DFT results

PET-OMat-S (machine-learned potential) gives HfGe4SiN8 (space group C2/m, No. 12) (remark: without LO-TO splitting) a top optical phonon of 824 cm-1.

PET-OMat-S (machine-learned potential) gives BiAuPI (space group R3m, No. 160) (remark: doubtful: it relaxed to a cell whose proportions differ from the given one's by over 8%; without LO-TO splitting) a top optical phonon of 212 cm-1.

DFT-PBEsol gives GaLiSe2 (space group I-42d, No. 122) (remark: without LO-TO splitting) a top optical phonon of 343 cm-1.

SevenNet-l3i5 (machine-learned potential) gives NiNaCs2F6 (space group Fm-3m, No. 225) (remark: without LO-TO splitting) a top optical phonon of 352 cm-1.